Computed values

At the transition-state theory on rev-vdW-DF2//r2SCAN+rVV10 level, the reaction Ge-H* + SiH2Cl2 → Ge-Cl* + SiH3Cl (ligand's swap with surface hydrogen) on dimerized Ge(100)-(2×1), θ(H) = 1 ML, one H on every dimer atom (in-plane supercell area 1.28 nm²) (remark: not checked against measurements) shows a log10 of the rate of crossing the barrier in s⁻¹ (from the gas at 1 Torr, per free site, 100 °C) of -11.4, a log10 of the rate of crossing the barrier in s⁻¹ (from the gas at 1 Torr, per free site, 200 °C) of -8.6, a log10 of the rate of crossing the barrier in s⁻¹ (from the gas at 1 Torr, per free site, 300 °C) of -6.8, a log10 of the rate of crossing the barrier in s⁻¹ (from the gas at 1 Torr, per free site, 400 °C) of -5.5, a log10 of the rate constant of crossing the barrier in s⁻¹ (from the adsorbed state, 100 °C) of -3.2 and a log10 of the rate constant of crossing the barrier in s⁻¹ (from the adsorbed state, 200 °C) of 0.1.

According to transition-state theory on HSE06-D3(BJ)//r2SCAN+rVV10, the reaction H2(g) + C2H5* → H* + C2H6(g) (exchange with a surface group; the molecule's H atom bonds to the surface group's C atom, and the rest of the molecule stays on the surface) at a surface In atom on otherwise H-terminated InN(0001) (three out of four top-layer atoms carry H, as does an In next to the site, 1.30 nm² simulation cell) (remark: not checked against measurements) has a log10 of the rate of crossing the barrier in s⁻¹ (from the gas at 1 Torr, per free site, 400 °C) of -2.6, a log10 of the rate of crossing the barrier in s⁻¹ (from the gas at 1 Torr, per free site, 550 °C) of -1.5 and a log10 of the rate of crossing the barrier in s⁻¹ (from the gas at 1 Torr, per free site, 700 °C) of -0.7.

At the transition-state theory on rev-vdW-DF2//r2SCAN+rVV10 level, the ligand transfer Cl* + CH3COOH → CH3COO* + HCl, which hands CH3COO to a top Ni atom (originally bonded to 5 Cl) on NiCl2(10-14) slab (1.44 nm² slab cell) (remark: r2SCAN+rVV10 missed its lab check on barriers; the products lie above the transition state) shows a log10 of the rate of crossing the barrier in s⁻¹ (from the gas at 1 Torr, per free site, 150 °C) of -2.8, a log10 of the rate of crossing the barrier in s⁻¹ (from the gas at 1 Torr, per free site, 250 °C) of -2.2, a log10 of the rate of crossing the barrier in s⁻¹ (from the gas at 1 Torr, per free site, 350 °C) of -1.7, a log10 of the rate constant of crossing the barrier in s⁻¹ (from the adsorbed state, 150 °C) of -0.3, a log10 of the rate constant of crossing the barrier in s⁻¹ (from the adsorbed state, 250 °C) of 2.2 and a log10 of the rate constant of crossing the barrier in s⁻¹ (from the adsorbed state, 350 °C) of 4.0.

According to transition-state theory on HSE06-D3(BJ)//r2SCAN+rVV10 with a ωB97M-V cluster correction, the etch step (*O)SiF3 + CHF3(g) → *OCHF2 + SiF4(g) (CHF3 breaking the last Si-O back bond; once the site has reacted with 2 HF) on amorphous SiO2 surface bearing 4.1 OH per square nanometer (initial d(Si-F) = 1.56, 1.57, 1.57 Å and d(Si-O) = 1.60 Å at the reacting Si, 1.60 Å bond broken, cell area 1.45 nm²) (remark: r2SCAN+rVV10 missed its lab check on barriers; one patch of a glass that a learned potential made; one site of one small amorphous model; the saddle may be that of another motion; the surface is metastable, as it has a lower form) has a log10 of the rate of crossing the barrier in s⁻¹ (from the gas at 1 Torr, per free site, 25 °C) of -30.2, a log10 of the rate of crossing the barrier in s⁻¹ (from the gas at 1 Torr, per free site, 250 °C) of -16.5, a log10 of the rate of crossing the barrier in s⁻¹ (from the gas at 1 Torr, per free site, 600 °C) of -9.0, a log10 of the rate constant of crossing the barrier in s⁻¹ (from the adsorbed state, 25 °C) of -23.0, a log10 of the rate constant of crossing the barrier in s⁻¹ (from the adsorbed state, 250 °C) of -7.8 and a log10 of the rate constant of crossing the barrier in s⁻¹ (from the adsorbed state, 600 °C) of 0.3.

According to transition-state theory on rev-vdW-DF2//r2SCAN+rVV10, the etch step (*N)2(*NH)Si(NH2) + HF(g) → (*N)(*NH)SiF(NH2) + *NH (HF breaking the Si-N back bond (to *N)) on NH2/NH-terminated a-Si3N4 (4.3 NH2 nm⁻², 4.3 NH nm⁻²) (Si site with initial Si-N bond lengths of 1.71, 1.71, 1.81 and 1.85 Å, cleavage of the 1.85 Å bond, 1.16 nm² surface cell) (remark: r2SCAN+rVV10 missed its lab check on barriers; a higher saddle may lie on the way; its edge-sharing tetrahedra may be unusually reactive; one patch of a glass that a learned potential made; one site of one small amorphous model; the surface is metastable, as it has a lower form) has a log10 of the rate of crossing the barrier in s⁻¹ (from the gas at 1 Torr, per free site, 250 °C) of -2.4, a log10 of the rate of crossing the barrier in s⁻¹ (from the gas at 1 Torr, per free site, 600 °C) of -0.3, a log10 of the rate constant of crossing the barrier in s⁻¹ (from the adsorbed state, 25 °C) of -10.6, a log10 of the rate constant of crossing the barrier in s⁻¹ (from the adsorbed state, 250 °C) of -0.5 and a log10 of the rate constant of crossing the barrier in s⁻¹ (from the adsorbed state, 600 °C) of 4.9.

At the transition-state theory on RPBE//r2SCAN+rVV10 level, the reaction SiCl4(g) + H* → SiCl3* + HCl(g) (exchange with a surface group; the two bonds swap partners) at a surface Si atom on H-covered Si(001)-2×1 (in-plane supercell area 2.36 nm²) (remark: not checked against measurements; another reaction may be faster) shows a log10 of the rate of crossing the barrier in s⁻¹ (from the gas at 1 Torr, per free site, 400 °C) of -18.2, a log10 of the rate of crossing the barrier in s⁻¹ (from the gas at 1 Torr, per free site, 600 °C) of -13.4, a log10 of the rate of crossing the barrier in s⁻¹ (from the gas at 1 Torr, per free site, 800 °C) of -10.3 and a log10 of the rate of crossing the barrier in s⁻¹ (from the gas at 1 Torr, per free site, 1000 °C) of -8.2.

At the transition-state theory on rev-vdW-DF2//r2SCAN+rVV10 level, the reaction NH2N(CH3)2(g) → NH2* + N(CH3)2* (dissociative adsorption; NH2 goes to the Ga rest atom and N(CH3)2 to the Ga adatom) at an adatom and the nearest rest atom (bare Ga and bare Ga) on GaN (0001) surface, 2×2, Ga adatoms, otherwise adsorbate-free (in-plane supercell area 1.05 nm²) (remark: r2SCAN+rVV10 missed its lab check on barriers) shows a log10 of the rate of crossing the barrier in s⁻¹ (from the gas at 1 Torr, per free site, 700 °C) of 4.1, a log10 of the rate of crossing the barrier in s⁻¹ (from the gas at 1 Torr, per free site, 900 °C) of 3.7, a log10 of the rate of crossing the barrier in s⁻¹ (from the gas at 1 Torr, per free site, 1100 °C) of 3.5, a log10 of the rate constant of crossing the barrier in s⁻¹ (from the adsorbed state, 700 °C) of 9.5, a log10 of the rate constant of crossing the barrier in s⁻¹ (from the adsorbed state, 900 °C) of 10.2 and a log10 of the rate constant of crossing the barrier in s⁻¹ (from the adsorbed state, 1100 °C) of 10.7.

According to transition-state theory on HSE06-D3(BJ)//r2SCAN+rVV10 with a ωB97M-V cluster correction, the etch step H2O2(g) → H2O (near the surface, with no covalent bond to it) + O (on its neighbour Si and a further Si), with the surface's Si-Si parted (the first reaction of H2O2 near the Ge-Si back bond of (*Si)2(*SiH)GeH) on Si0.5Ge0.5(100)-(2×1), with one H on each dimer atom (near the site: one Si atom starts bonded to Si at 2.35, Ge at 2.38, Ge at 2.40, Ge at 2.41 Å, 1.22 nm² cell) (remark: r2SCAN+rVV10 missed its lab check on barriers; another bond may react more easily; one random arrangement of the alloy) has a log10 of the rate of crossing the barrier in s⁻¹ (from the gas at 1 Torr, per free site, 25 °C) of -13.4, a log10 of the rate of crossing the barrier in s⁻¹ (from the gas at 1 Torr, per free site, 250 °C) of -6.6, a log10 of the rate of crossing the barrier in s⁻¹ (from the gas at 1 Torr, per free site, 600 °C) of -2.7, a log10 of the rate constant of crossing the barrier in s⁻¹ (from the adsorbed state, 25 °C) of -7.5, a log10 of the rate constant of crossing the barrier in s⁻¹ (from the adsorbed state, 250 °C) of 0.8 and a log10 of the rate constant of crossing the barrier in s⁻¹ (from the adsorbed state, 600 °C) of 5.3.

At the transition-state theory on r2SCAN+rVV10 level, the reaction O-InMe2* + H2O → O-InMe(OH)* + CH4 (co-reactant's ligand exchange; following O-H* + InMe3 → O-InMe2* + CH4; the grafted In is bonded to one O and one OH of the surface) on hydroxylated monoclinic HfO2(-111), with 2.3 terminal OH and 2.3 bridging OH per nm² (1.31 nm² cell) (remark: this method missed its lab check on barriers; a higher saddle may lie on the way; a lower path may exist; the barrier may be largely the molecule's release from another site) shows a log10 of the rate of crossing the barrier in s⁻¹ (from the gas at 1 Torr, per free site, 400 °C) of 3.8, a log10 of the rate constant of crossing the barrier in s⁻¹ (from the adsorbed state, 100 °C) of -2.2, a log10 of the rate constant of crossing the barrier in s⁻¹ (from the adsorbed state, 200 °C) of 0.9, a log10 of the rate constant of crossing the barrier in s⁻¹ (from the adsorbed state, 300 °C) of 2.9 and a log10 of the rate constant of crossing the barrier in s⁻¹ (from the adsorbed state, 400 °C) of 4.3.

According to transition-state theory on HSE06-D3(BJ)//r2SCAN+rVV10, the reaction O-TaCl4* + H2O → O-TaCl3(OH)* + HCl (co-reactant's ligand exchange; following O-H* + TaCl5 → O-TaCl4* + HCl; the grafted Ta is bonded to one O and two OH of the surface) on hydroxylated α-Al2O3 (0001) with a bridging OH density of 15.3 nm⁻² (A_cell = 1.37 nm²) (remark: r2SCAN+rVV10 missed its lab check on barriers; a higher saddle may lie on the way; a lower path may exist) has a log10 of the rate of crossing the barrier in s⁻¹ (from the gas at 1 Torr, per free site, 100 °C) of -3.0, a log10 of the rate of crossing the barrier in s⁻¹ (from the gas at 1 Torr, per free site, 200 °C) of -2.0, a log10 of the rate of crossing the barrier in s⁻¹ (from the gas at 1 Torr, per free site, 300 °C) of -1.3, a log10 of the rate of crossing the barrier in s⁻¹ (from the gas at 1 Torr, per free site, 400 °C) of -0.9, a log10 of the rate constant of crossing the barrier in s⁻¹ (from the adsorbed state, 100 °C) of -1.5 and a log10 of the rate constant of crossing the barrier in s⁻¹ (from the adsorbed state, 200 °C) of 1.4.

At the transition-state theory on HSE06-D3(BJ)//r2SCAN+rVV10 level, the reaction Si2H6(g) → SiH3* + SiH3* (dissociative adsorption; SiH3 goes to the Ga atom and SiH3 to the P atom) at the two atoms of one dimer (bare Ga and bare P) on clean GaP(001)-2×4 mixed-dimer model (A_cell = 2.36 nm²) (remark: r2SCAN+rVV10 missed its lab check on barriers; the path's product lies well above the lowest) shows a log10 of the rate of crossing the barrier in s⁻¹ (from the gas at 1 Torr, per free site, 400 °C) of -1.2, a log10 of the rate of crossing the barrier in s⁻¹ (from the gas at 1 Torr, per free site, 550 °C) of -0.6, a log10 of the rate of crossing the barrier in s⁻¹ (from the gas at 1 Torr, per free site, 700 °C) of -0.1, a log10 of the rate constant of crossing the barrier in s⁻¹ (from the adsorbed state, 400 °C) of 5.0, a log10 of the rate constant of crossing the barrier in s⁻¹ (from the adsorbed state, 550 °C) of 6.2 and a log10 of the rate constant of crossing the barrier in s⁻¹ (from the adsorbed state, 700 °C) of 7.1.

According to transition-state theory on HSE06-D3(BJ)//r2SCAN+rVV10 with a CCSD(T) cluster correction, the etch step (*C)2(*CH)CH + CF3(g) → (*C)2(*CH)C• + CHF3(g) (CF3• taking H) on (2×1)-reconstructed diamond(100) surface, each dimer carbon bonded to a single H (A_cell = 1.01 nm²) (remark: this method missed its lab check on barriers; semilocal DFT tends to lower or remove radicals' barriers) has a log10 of the rate of crossing the barrier in s⁻¹ (from the gas at 1 Torr, per free site, 25 °C) of -1.6, a log10 of the rate of crossing the barrier in s⁻¹ (from the gas at 1 Torr, per free site, 250 °C) of 0.2, a log10 of the rate of crossing the barrier in s⁻¹ (from the gas at 1 Torr, per free site, 600 °C) of 1.5 and a log10 of the rate constant of crossing the barrier in s⁻¹ (from the adsorbed state, 25 °C) of 7.2.

At the transition-state theory on HSE06-D3(BJ)//r2SCAN+rVV10 level, the ligand transfer O* + SOF2 → O-SOF* + F*, which hands F to a top Zn atom (originally bonded to 3 O) on clean (10-10) facet of wurtzite-structure ZnO (1.34 nm² slab cell) (remark: not checked against measurements) shows a log10 of the rate of crossing the barrier in s⁻¹ (from the gas at 1 Torr, per free site, 150 °C) of 3.7, a log10 of the rate of crossing the barrier in s⁻¹ (from the gas at 1 Torr, per free site, 250 °C) of 3.1, a log10 of the rate of crossing the barrier in s⁻¹ (from the gas at 1 Torr, per free site, 350 °C) of 2.6, a log10 of the rate constant of crossing the barrier in s⁻¹ (from the adsorbed state, 150 °C) of 5.5, a log10 of the rate constant of crossing the barrier in s⁻¹ (from the adsorbed state, 250 °C) of 6.7 and a log10 of the rate constant of crossing the barrier in s⁻¹ (from the adsorbed state, 350 °C) of 7.6.

At the transition-state theory on RPBE//r2SCAN+rVV10 level, the ligand transfer O* + SF4 → O-SF3* + F*, which hands F to a top Ni atom (originally bonded to 5 O) on bare NiO(100) (1.38 nm² cell) (remark: not checked against measurements; a lower path may exist) shows a log10 of the rate of crossing the barrier in s⁻¹ (from the gas at 1 Torr, per free site, 150 °C) of -7.2, a log10 of the rate of crossing the barrier in s⁻¹ (from the gas at 1 Torr, per free site, 250 °C) of -5.7 and a log10 of the rate of crossing the barrier in s⁻¹ (from the gas at 1 Torr, per free site, 350 °C) of -4.7.

According to transition-state theory on rev-vdW-DF2//r2SCAN+rVV10, the etch step *Ga + *AsH2 + HF(g) → *Ga-F + AsH3(g) (HF turning AsH2 into AsH3; once the site has reacted with 2 HF) on adsorbate-free GaAs(110) (A_cell = 1.35 nm²) (remark: not checked against measurements; the products lie above the transition state) has a log10 of the rate of crossing the barrier in s⁻¹ (from the gas at 1 Torr, per free site, 250 °C) of 4.8 and a log10 of the rate of crossing the barrier in s⁻¹ (from the gas at 1 Torr, per free site, 600 °C) of 3.9.

According to transition-state theory on rev-vdW-DF2//r2SCAN+rVV10, the etch step HF(g) → F (on 1 In) + H (on 1 O) (HF splitting its H-F bond, starting over In and O) on fluorinated bixbyite In2O3(111) with 10.1 F/nm² (1.78 nm² slab cell) (remark: not checked against measurements; a higher saddle may lie on the way; the surface has many forms, and lower ones may exist) has a log10 of the rate of crossing the barrier in s⁻¹ (from the gas at 1 Torr, per free site, 600 °C) of 4.3, a log10 of the rate constant of crossing the barrier in s⁻¹ (from the adsorbed state, 25 °C) of 2.7, a log10 of the rate constant of crossing the barrier in s⁻¹ (from the adsorbed state, 250 °C) of 7.1 and a log10 of the rate constant of crossing the barrier in s⁻¹ (from the adsorbed state, 600 °C) of 9.5.

At the transition-state theory on RPBE//r2SCAN+rVV10 level, the reaction GaCl(g) + NH2* → NH(GaHCl)* (insertion in a surface bond) at a surface Al atom on otherwise H-terminated AlN(0001) (three out of four top-layer atoms carry H, as does an Al next to the site, 1.00 nm² simulation cell) (remark: not checked against measurements; a lower path may exist; the surface rearranged as it relaxed) shows a log10 of the rate of crossing the barrier in s⁻¹ (from the gas at 1 Torr, per free site, 1100 °C) of -2.1, a log10 of the rate of crossing the barrier in s⁻¹ (from the gas at 1 Torr, per free site, 1350 °C) of -1.4, a log10 of the rate of crossing the barrier in s⁻¹ (from the gas at 1 Torr, per free site, 1600 °C) of -0.9, a log10 of the rate constant of crossing the barrier in s⁻¹ (from the adsorbed state, 1100 °C) of 4.3, a log10 of the rate constant of crossing the barrier in s⁻¹ (from the adsorbed state, 1350 °C) of 5.6 and a log10 of the rate constant of crossing the barrier in s⁻¹ (from the adsorbed state, 1600 °C) of 6.6.

At the transition-state theory on rev-vdW-DF2//r2SCAN+rVV10 level, the ligand transfer F* + SiCl2(CH3)2 → Cl* + SiFCl(CH3)2, which hands Cl to a top Zr atom (originally bonded to 6 F) on amorphous ZrF4 (1.39 nm² cell) (remark: r2SCAN+rVV10 missed its lab check on barriers; one site of one small amorphous model) shows a log10 of the rate of crossing the barrier in s⁻¹ (from the gas at 1 Torr, per free site, 150 °C) of -3.5, a log10 of the rate of crossing the barrier in s⁻¹ (from the gas at 1 Torr, per free site, 250 °C) of -2.8, a log10 of the rate of crossing the barrier in s⁻¹ (from the gas at 1 Torr, per free site, 350 °C) of -2.3, a log10 of the rate constant of crossing the barrier in s⁻¹ (from the adsorbed state, 150 °C) of 4.6, a log10 of the rate constant of crossing the barrier in s⁻¹ (from the adsorbed state, 250 °C) of 6.1 and a log10 of the rate constant of crossing the barrier in s⁻¹ (from the adsorbed state, 350 °C) of 7.1.

At the transition-state theory on RPBE//r2SCAN+rVV10 level, the etch step *W + *OH + HF(g) → *W-F + H2O(g) (HF turning OH into H2O; once the site has reacted with 1 HF) on bare (001) surface of monoclinic WO3 (1.08 nm² slab cell) (remark: not checked against measurements; the barrier may be largely the molecule's release from another site; the products lie above the transition state) shows a log10 of the rate of crossing the barrier in s⁻¹ (from the gas at 1 Torr, per free site, 600 °C) of 1.8.

According to transition-state theory on ωB97M-V//r2SCAN+rVV10, the ligand transfer F* + GeCl4 → Cl* + GeFCl3, which hands Cl to a top La atom (originally bonded to 9 F) on LaF3(0001) (1.33 nm² cell) (remark: r2SCAN+rVV10 missed its lab check on barriers; other bonds change too; the saddle may be that of another motion) has a log10 of the rate of crossing the barrier in s⁻¹ (from the gas at 1 Torr, per free site, 150 °C) of 0.4, a log10 of the rate of crossing the barrier in s⁻¹ (from the gas at 1 Torr, per free site, 250 °C) of 0.5, a log10 of the rate of crossing the barrier in s⁻¹ (from the gas at 1 Torr, per free site, 350 °C) of 0.6, a log10 of the rate constant of crossing the barrier in s⁻¹ (from the adsorbed state, 150 °C) of 4.3, a log10 of the rate constant of crossing the barrier in s⁻¹ (from the adsorbed state, 250 °C) of 5.8 and a log10 of the rate constant of crossing the barrier in s⁻¹ (from the adsorbed state, 350 °C) of 6.9.

According to transition-state theory on r2SCAN+rVV10, the reaction Si2H6(g) → SiH3* + SiH3* (dissociative adsorption; SiH3 goes to the In atom and SiH3 to the P atom) at two bonded surface atoms (bare In and bare P) on clean InP(111)A-(2×2) surface (in-plane supercell area 1.80 nm²) (remark: this method missed its lab check on barriers) has a log10 of the rate of crossing the barrier in s⁻¹ (from the gas at 1 Torr, per free site, 400 °C) of -5.8, a log10 of the rate of crossing the barrier in s⁻¹ (from the gas at 1 Torr, per free site, 550 °C) of -4.4, a log10 of the rate of crossing the barrier in s⁻¹ (from the gas at 1 Torr, per free site, 700 °C) of -3.4, a log10 of the rate constant of crossing the barrier in s⁻¹ (from the adsorbed state, 400 °C) of 1.9, a log10 of the rate constant of crossing the barrier in s⁻¹ (from the adsorbed state, 550 °C) of 3.7 and a log10 of the rate constant of crossing the barrier in s⁻¹ (from the adsorbed state, 700 °C) of 5.0.

According to transition-state theory on ωB97M-V//r2SCAN+rVV10, the etch step Br2(g) → Br (on 1 S) + Br (on 2 Zn) (Br2 breaking its Br-Br bond) on adsorbate-free zinc-blende ZnS(110) surface (1.22 nm² slab cell) (remark: not checked against measurements; a lower path may exist) has a log10 of the rate of crossing the barrier in s⁻¹ (from the gas at 1 Torr, per free site, 600 °C) of 4.3.

According to transition-state theory on HSE06-D3(BJ)//r2SCAN+rVV10, the reaction Si2H6(g) → SiH3* + SiH3* (dissociative adsorption; SiH3 goes to the In atom and SiH3 to the Sb atom) at two bonded surface atoms (bare In and bare Sb) on clean InSb(110) (1.80 nm² cell) (remark: r2SCAN+rVV10 missed its lab check on barriers) has a log10 of the rate of crossing the barrier in s⁻¹ (from the gas at 1 Torr, per free site, 300 °C) of -6.0, a log10 of the rate of crossing the barrier in s⁻¹ (from the gas at 1 Torr, per free site, 400 °C) of -4.7, a log10 of the rate of crossing the barrier in s⁻¹ (from the gas at 1 Torr, per free site, 500 °C) of -3.8, a log10 of the rate constant of crossing the barrier in s⁻¹ (from the adsorbed state, 300 °C) of -1.6, a log10 of the rate constant of crossing the barrier in s⁻¹ (from the adsorbed state, 400 °C) of 0.5 and a log10 of the rate constant of crossing the barrier in s⁻¹ (from the adsorbed state, 500 °C) of 2.1.